With transition-state theory on r²SCAN+rVV10, we obtain for the reaction SiH2Cl2(g) → SiHCl2* + H* (dissociative adsorption; SiHCl2 goes to the P atom and H to the Ge atom) at the two atoms of one dimer (bare Ge and bare P) on clean Ge(001) 2×1 (2.56 nm² surface cell) (remark: this method missed its lab check on barriers) a lg(r/s⁻¹) per free surface site, gas → TS, 1 Torr, 300 °C of 0.9, a lg(r/s⁻¹) per free surface site, gas → TS, 1 Torr, 400 °C of 0.9, a lg(r/s⁻¹) per free surface site, gas → TS, 1 Torr, 500 °C of 0.9, a log₁₀ of the first-order rate constant for reaction from the adsorbed state, in s⁻¹, at 300 °C of 8.0, a log₁₀ of the first-order rate constant for reaction from the adsorbed state, in s⁻¹, at 400 °C of 8.5 and a log₁₀ of the first-order rate constant for reaction from the adsorbed state, in s⁻¹, at 500 °C of 8.9.

With harmonic transition-state theory on rev-vdW-DF2, we obtain for the reaction CH2C(CH)NCH* → CHC(CH)NCH* + H* on Si-terminated CoSi2(111) (remark: this method missed its lab check on barriers) a log10 of the forward rate coefficient in s⁻¹ at 200 °C of 5.0, a log10 of the forward rate coefficient in s⁻¹ at 300 °C of 6.5, a log10 of the forward rate coefficient in s⁻¹ at 400 °C of 7.5 and a common logarithm of the rate constant of the back reaction in s⁻¹ per site, at 300 °C and unit coverages of 8.7.

With r²SCAN+rVV10, we obtain for a substrate-free Hf$_{0.5}$Zr$_{0.5}$O$_2$ film with a thickness of 5 cation layers, cut parallel to the (111) plane of the polar Pca21 crystal (P along c, Hf and Zr ordered on alternate planes, adsorption of 1 × (Cl⁻ on the positive side, H⁺ on the negative side) per 45 Å²) (remark: not checked against measurements) an average bond length in cation layer 1 from the positive polar surface of 2.157 angstrom, an average bond length in cation layer 2 from the positive polar surface of 2.139 angstrom, an average bond length in cation layer 3 from the positive polar surface of 2.140 angstrom, an average bond length in cation layer 4 from the positive polar surface of 2.139 angstrom and an average bond length in cation layer 5 from the positive polar surface of 2.119 angstrom.

With r²SCAN+rVV10, we obtain for one N2 molecule in PSG with a 1:8 P:Si atomic ratio (modeled as Si$_{32}$P$_4$O$_{74}$) (guest stationary in the most stable position of one cell, its centre 3.21 Å from the nearest atom of the empty glass, nearest guest–host pair N–O at 3.08 Å) (remark: the glass is a bond-switching model) a molecular Bader charge of -0.01 e, a bond distance within the molecule of 1.112 angstrom, a largest single-atom displacement of the glass network of 0.04 angstrom and a deformation energy of the glass of 0.00 eV.

With DFT (r2SCAN), we obtain for interstitial H in amorphous InGaZnO4 of low density (4.75 g/cm³) (Fermi level at the conduction band minimum, against ½H2) (remark: a learned potential made the glass; not checked against measurements; some of its traps are shallow in r2SCAN, and may ionise in a larger cell) a SD of E$_{form}$ over sites (charge state -1) of 0.33 eV.

Calculations on gaseous Au(C2H4) (name: (ethylene)gold) with binary-encounter-Bethe (BEB) theory on Hartree-Fock orbitals with an ωB97M-V threshold (remark: not checked against measurements; Hartree-Fock's electronic state may differ from DFT's) yield a Maxwell-averaged electron ionisation rate coefficient ⟨σv⟩ at T$_e$ = 2 eV of 8.9e-16 m³/s, a Maxwell-averaged electron ionisation rate coefficient ⟨σv⟩ at T$_e$ = 3 eV of 4.5e-15 m³/s, a Maxwell-averaged electron ionisation rate coefficient ⟨σv⟩ at T$_e$ = 5 eV of 2.1e-14 m³/s and a Maxwell-averaged electron ionisation rate coefficient ⟨σv⟩ at T$_e$ = 10 eV of 9e-14 m³/s.

Calculations on SiH4 adsorbed on a free monolayer of WS2 (coverage 0.72 per nm², intact) with rev-vdW-DF2//r²SCAN+rVV10 (remark: not checked against measurements) yield an electronic adsorption energy ΔE$_{ads}$, exothermic negative of -0.19 eV.

With r²SCAN-D4//ωB97X-D3(BJ), we obtain for the gas-phase reaction Al(CH3)3 + Si(OH)(OSiH3)3 → Al(CH3)2(OH) + Si(CH3)(OSiH3)3 (second reactant: a molecular model of a lone silanol; surface modeled: silica) (remark: not checked against measurements) an activation enthalpy ΔH‡ at 298 K for the singlet pathway from isolated reactants of 10.7 kJ/mol.

Calculations on Ru(CO)$_3$ on the (0001) surface of ruthenium precovered with 12.6 oxygen atoms per nm² (surface cell area 1.59 nm²) with RPBE//rev-vdW-DF2 (remark: the same calculation in rev-vdW-DF2 missed its lab check on clean surfaces) yield a formation energy ΔE$_f$ with respect to solid ruthenium and gaseous CH$_4$, H$_2$O and H$_2$ of 6.33 eV.

Calculations on polar orthorhombic (Pca21) ZrO2 with Ga on 3.12% of the cation sites, Sc on 3.12% of the cation sites and compensating vacancies on 1.56% of the O sites (stress-free, one quasi-random Zr30GaScO63 cell, uniform polarization reversal with oxygen crossing the cation planes, through Pbcm) with DFT-LDA (remark: the same calculation in r2SCAN+rVV10 missed its lab check; real films switch at far lower fields) yield an ideal coercive field from the steepest point of the switching energy profile, forward of 14.6 MV/cm and a homogeneous-switching coercive field from the path's steepest slope, backward of 14.6 MV/cm.

Calculations on alpha-Nb$_2$C in Pnma with r²SCAN+rVV10//rev-vdW-DF2 (remark: not checked against measurements) yield a Gibbs formation energy at 200 °C, harmonic phonons of -0.593 eV/atom, a Gibbs formation energy at 300 °C, harmonic phonons of -0.588 eV/atom and a Gibbs formation energy at 400 °C, harmonic phonons of -0.583 eV/atom.

Calculations on a surface W atom (bonded to 10 W, and to Ga and C of the adsorbate; 0.1 Å above the adsorbate-free surface's top heavy atom) beside reacted GaEt3 (split into C4H10Ga (on W) and C2H5 (on W)) on W(110) (clean surface) (coverage = 0.88/nm2) with r²SCAN+rVV10 (remark: other products may be lower) yield a W-W bond length (min) of 2.71 angstrom, a longest W-W bond distance of 3.28 angstrom, a length of the W-Ga bond to the adsorbed species of 2.61 angstrom and a length of the W-C bond to the adsorbed species of 2.64 angstrom.

Calculations on the dissociative (e,2e) reaction of gas-phase SiFBr leading to neutral SiBr and the F⁺ ion with ωB97M-V//ωB97X-D3(BJ) (remark: not checked against measurements) yield a thermochemical threshold E$_{th}$(0 K) of 23.77 eV.

Calculations on the substitutional In-Pd pair (both on Cu sites) in Cu in Fm$\bar{3}$m (108-site supercell, pair separation 3.53 Å, lattice-site separation 3.57 Å, 4 common host neighbors) with RPBE on rescaled r²SCAN geometries (remark: the same calculation in r2SCAN missed its lab check on indium's pairs in Cu and Ag) yield a pair binding energy (positive when binding is favorable) of 0.038 eV.

Calculations on NH$_3$(a) → NH$_2$(a) + H(a) on the Rh(111) surface with a preadsorbed nitrogen density of 6.0 atoms/nm² (surface cell area 1.01 nm²) with harmonic transition-state theory on RPBE//rev-vdW-DF2 (remark: the layer rearranges into a lower form than its reference; the layer has a lower arrangement that the search missed) yield a common logarithm of the rate constant of the back reaction in s⁻¹ per site, at 300 °C and unit coverages of 5.5.

Calculations on Me2NNH2 adsorbed on hydroxylated α-Al2O3(0001), with 15.3 bridging OH per nm² (0.73 intact molecules per nm²) with HSE06-D3//r²SCAN+rVV10 (remark: not checked against measurements) yield an electronic adsorption energy ΔE$_{ads}$, exothermic negative of -0.89 eV.

With r²SCAN+rVV10//rev-vdW-DF2, we obtain for the reaction CHCHCHCHC* + O* → CCHCHCHC* + OH* on the Ir(211) surface (remark: the same calculation in rev-vdW-DF2 missed its lab check; the barrier may be far too high, as the path may not begin at the reactant's lowest pose) a transition-state energy relative to the separately adsorbed reactants of 1.41 eV.

Calculations on an adlayer of atomic Si on Si-terminated HfSi(210) (axes b < c < a) (surface cell area 1.07 nm²) with rev-vdW-DF2 yield an eΦ at an adsorbate coverage of 0.9 per nm² of 4.52 eV, an average QTAIM (Bader) charge per adsorbate at 0.9 nm⁻² of -0.36 e, an eΦ at an adsorbate coverage of 15.0 per nm² of 4.58 eV, an average QTAIM (Bader) charge per adsorbate at 15.0 nm⁻² of -0.17 e, an eΦ at an adsorbate coverage of 16.8 per nm² of 4.61 eV and an average QTAIM (Bader) charge per adsorbate at 16.8 nm⁻² of -0.14 e.

Calculations on gaseous WCl3 with ωB97M(2)//PBE0-D3(BJ) yield a spin-state splitting E$_{BS}$-doublet − E$_{quartet}$ of 50.1 kJ/mol.

Calculations on an antiparallel bilayer of WSi2N4 in AbBcBbA BaAcAaB stacking (sites lettered from the bottom, anions in capitals) with rev-vdW-DF2 with spin-orbit coupling (remark: not checked against measurements) yield an E$_v$(Γ) vs. top-surface vacuum level of -5.321 eV, a layer 1 character of the valence-band maximum (bottom layer = 1) of 50 %, a layer 2 character of the valence-band maximum (bottom layer = 1) of 50 %, a K-point conduction-band minimum (CBM) measured from the upper-surface vacuum level of -3.319 eV, a contribution of layer 1 from the bottom to the conduction band minimum of 50 % and a contribution of layer 2 from the bottom to the conduction band minimum of 50 %.

Calculations on layered hexagonal (held flat) Ga0.75Sc0.25N with B on 12.5% of the cation sites (stress-free, one quasi-random Ga30Sc12B6N48 cell) with DFT (r2SCAN) (remark: the same calculation in HSE06 missed its lab check) yield a calculated energy band gap (counting any defect levels) of 2.07 eV.

Calculations on a Si-for-N substitution in AlN (aluminum nitride) (charge +1, spin 1, about Cs symmetry, nucleus: N with 4 Al at 1.88 to 1.91 Å, 3.25 Å from the atom with the most spin) with hybrid DFT (HSE06) yield a net p-electron spin within the atom's projector augmented-wave sphere of 0.027 electrons.

Calculations on a defect pair of interstitial Li and a C-for-Si substitution in alpha-quartz SiO$_2$ in P3$_2$21 (charge +1, atom: O with 1 C at 1.43 Å, 1 Si at 1.68 Å and 1 Li at 1.95 Å, 1.4 Å from the defect) with PBEsol ΔSCF on r²SCAN geometries (remark: such values missed their lab check) yield a change in oxygen 1s binding energy from its perfect-crystal value of 1.64 eV.

With ωB97X-D3(BJ), we obtain for gaseous Si3H8⁺ (doublet, cation of: trisilane) a Hirshfeld charge on the central silicon of 0.35 e, a partial charge (Hirshfeld) per terminal H on the central Si of -0.01 e, a Hirshfeld charge on each silyl ligand of 0.33 e, a Hirshfeld spin population on the central Si atom of 0.42, a Hirshfeld spin population on each terminal H atom bonded to the central Si of 0.01 and a Hirshfeld spin population on each silyl ligand of 0.28.